DFT results

- amorphous ternary oxide containing indium and zinc in a mole ratio of 2 to 1, In atom (with a share of the trapped electrons; neighbours O at 2.17, 2.22, 2.22, 2.25 and 2.64 Å; nearest metal In at 2.83 Å; 5.46 Å from the defect) at interstitial H (charge -1; as a hydroxyl; nearest metals Zn at 2.4 Å, In at 2.6 Å, In at 2.7 Å, Zn at 2.8 Å and In at 2.9 Å): LAK ΔSCF on r2SCAN geometries (remark: not checked against measurements; a learned potential made the glass; it may ionize in a larger cell; metals trap two of the electrons, and in HSE06 such forms are almost never as stable as charge +1; includes a lasting rearrangement of the glass; without the cell's charged background, about 0.2 eV higher per unit of positive charge) In 3d chemical shift in binding energy, referenced to the average of all In sites in the defect-free film -0.48 eV
- non-crystalline In2O3, In atom (with a share of the trapped electrons; neighbours O at 2.07, 2.07, 2.23 and 2.47 Å; nearest metal In at 2.84 Å; 1.63 Å from the defect) at an O vacancy with one H 2.1 Å away (charge -1; as H on metal; the missing O was bonded to 3 In; the metals nearest to the vacant site are In at 1.6 Å, In at 1.8 Å, In at 2.1 Å, In at 3.6 Å and In at 3.8 Å): LAK ΔSCF on r2SCAN geometries (remark: not checked against measurements; a learned potential made the glass; it may ionize in a larger cell; metals trap two of the electrons, and in HSE06 such forms are almost never as stable as charge +1; without the cell's charged background, about 0.2 eV higher per unit of positive charge) In 3d chemical shift in binding energy, referenced to the average of all In sites in the defect-free film -0.48 eV
- amorphous indium gallium zinc oxide with an atomic ratio of In:Ga:Zn = 3:2:1, In atom (neighbours O at 2.14, 2.15, 2.16, 2.20, 2.45 and 2.51 Å; nearest metal In at 3.17 Å; 2.19 Å from the defect) at an O vacancy (charge +2; the missing O was bonded to 2 In, 1 Ga and 1 Zn; nearest metals Ga at 2.0 Å, In at 2.1 Å, Zn at 2.2 Å, In at 2.2 Å and In at 3.4 Å): HSE06 ΔSCF on r2SCAN geometries (remark: not checked against measurements; a learned potential made the glass; without the cell's charged background, about 0.2 eV higher per unit of positive charge) In 3d chemical shift in binding energy, referenced to the average of all In sites in the defect-free film 0.38 eV
- amorphous In-Ga-Zn oxide (In:Ga:Zn = 5:1:6), In atom (neighbours O at 2.12, 2.17, 2.18 and 2.20 Å; H at 1.86 Å; nearest metal Zn at 3.17 Å; 1.86 Å from the defect) at an O vacancy with one H 2.0 Å away (charge -1; as H on metal; the missing O was bonded to 1 In, 1 Ga and 1 Zn; the metals nearest to the vacant site are Zn at 1.6 Å, Ga at 1.7 Å, In at 2.3 Å, Zn at 3.4 Å and In at 3.4 Å): LAK ΔSCF on r2SCAN geometries (remark: not checked against measurements; a learned potential made the glass; it may ionize in a larger cell; metals trap two of the electrons, and in HSE06 such forms are almost never as stable as charge +1; without the cell's charged background, about 0.2 eV higher per unit of positive charge) In 3d chemical shift in binding energy, referenced to the average of all In sites in the defect-free film -0.04 eV
- amorphous indium gallium zinc oxide with an atomic ratio of In:Ga:Zn = 3:1:1, In atom (with a share of the trapped electrons; neighbours O at 2.06, 2.20, 2.27 and 2.40 Å; nearest metal Zn at 2.57 Å; 1.93 Å from the defect) at an O vacancy (charge 0; the missing O was bonded to 2 In and 2 Zn; nearest metals Zn at 1.5 Å, In at 1.9 Å, In at 2.3 Å, Zn at 2.3 Å and Zn at 3.5 Å): r2SCAN ΔSCF (remark: not checked against measurements; a learned potential made the glass; it may ionize in a larger cell) In 3d chemical shift in binding energy, referenced to the average of all In sites in the defect-free film -0.44 eV
- amorphous indium gallium zinc oxide with an atomic ratio of In:Ga:Zn = 3:1:2, In atom (with a share of the trapped electrons; neighbours O at 2.14, 2.14, 2.23, 2.56 and 2.62 Å; nearest metal In at 3.05 Å; 1.74 Å from the defect) at an O vacancy with one H 2.0 Å away (charge -1; as H on metal; the missing O was bonded to 3 In; the metals nearest to the vacant site are In at 1.7 Å, In at 1.7 Å, In at 2.2 Å, Ga at 3.6 Å and Ga at 3.6 Å): r2SCAN ΔSCF (remark: not checked against measurements; a learned potential made the glass; metals trap two of the electrons, and in HSE06 such forms are almost never as stable as charge +1; without the cell's charged background, about 0.2 eV higher per unit of positive charge) In 3d chemical shift in binding energy, referenced to the average of all In sites in the defect-free film -0.51 eV
- amorphous ternary oxide containing indium and gallium in a mole ratio of 1 to 1, In atom (neighbours O at 2.04, 2.10, 2.10, 2.21, 2.30 and 2.32 Å; nearest metal Ga at 2.85 Å; 3.93 Å from the defect) at an O vacancy (charge +2; the missing O was bonded to 1 In and 2 Ga; nearest metals Ga at 1.7 Å, Ga at 1.8 Å, In at 2.1 Å, Ga at 2.9 Å and Ga at 3.2 Å): LAK ΔSCF on r2SCAN geometries (remark: not checked against measurements; a learned potential made the glass; includes a lasting rearrangement of the glass; without the cell's charged background, about 0.2 eV higher per unit of positive charge) In 3d chemical shift in binding energy, referenced to the average of all In sites in the defect-free film -0.09 eV
- amorphous indium gallium zinc oxide with an atomic ratio of In:Ga:Zn = 2:1:3, In atom (with a share of the trapped electrons; neighbours O at 2.13, 2.36, 2.37 and 2.41 Å; nearest metal Zn at 3.17 Å; 2.02 Å from the defect) at an O vacancy (charge 0; the missing O was bonded to 2 In and 1 Zn; nearest metals In at 2.0 Å, Zn at 2.3 Å, In at 2.6 Å, Zn at 2.6 Å and In at 3.0 Å): LAK ΔSCF on r2SCAN geometries (remark: not checked against measurements; a learned potential made the glass; it may ionize in a larger cell) In 3d chemical shift in binding energy, referenced to the average of all In sites in the defect-free film -0.68 eV
- amorphous ternary oxide containing indium and gallium in a mole ratio of 2 to 1, In atom (neighbours O at 2.11, 2.17, 2.23, 2.26, 2.38 and 2.61 Å; H at 1.86 Å; nearest metal Ga at 3.00 Å; 1.86 Å from the defect) at an O vacancy with one H 2.6 Å away (charge -1; as H on metal; the missing O was bonded to 2 In and 1 Ga; the metals nearest to the vacant site are In at 1.4 Å, In at 1.9 Å, Ga at 2.2 Å, In at 3.4 Å and In at 3.4 Å): LAK ΔSCF on r2SCAN geometries (remark: not checked against measurements; a learned potential made the glass; metals trap two of the electrons, and in HSE06 such forms are almost never as stable as charge +1; without the cell's charged background, about 0.2 eV higher per unit of positive charge) In 3d chemical shift in binding energy, referenced to the average of all In sites in the defect-free film -0.42 eV
- amorphous In-Ga-Zn oxide (In:Ga:Zn = 4:1:1), In atom (with a share of the trapped electrons; neighbours O at 2.06, 2.18 and 2.20 Å; nearest metal In at 2.79 Å; 2.01 Å from the defect) at an O vacancy (charge 0; the missing O was bonded to 4 In; nearest metals In at 2.0 Å, In at 2.1 Å, In at 2.5 Å, In at 2.7 Å and Ga at 3.4 Å): LAK ΔSCF on r2SCAN geometries (remark: not checked against measurements; a learned potential made the glass) In 3d chemical shift in binding energy, referenced to the average of all In sites in the defect-free film -0.21 eV
- amorphous ternary oxide containing indium and zinc in a mole ratio of 1 to 2, metal atom (of those within 4 Å) whose 1s level changes most at an O vacancy (charge +2): HSE06 ΔSCF on r2SCAN geometries (remark: not checked against measurements; a learned potential made the glass; without the cell's charged background, about 0.2 eV higher per unit of positive charge; some sites aren't minima in HSE06; some sites include a lasting rearrangement of the glass) average In 3d chemical shift at 9 indium sites from the mean indium binding energy in the defect-free film 0.34 eV, lowest In 3d chemical shift from the mean indium binding energy in the defect-free film (9 sites where the atom is indium) -0.02 eV, XPS binding-energy shift of In 3d from the indium average in the defect-free film (highest value among 9 sites where the probed atom is In) 0.61 eV
- zinc-blende InP in F-43m, Cu on In's site, charge -2, atom: In with 4 P at 2.53 to 2.59 Å, 4.1 Å from the defect: r2SCAN ΔSCF (remark: such values missed their lab check, which had only other elements; one k-point can split like atoms by about 0.3 eV) In 3d core-level binding energy shift from the defect-free crystal -0.59 eV, initial-state In 3d binding-energy shift with respect to the pristine crystal -0.57 eV, screening contribution to the In 3d binding-energy shift with respect to the pristine crystal -0.02 eV